derived from Berry phases for the Born charges (r2SCAN) gives CuV2O6 in P-1 a largest principal Born charge of V of 6.10 e.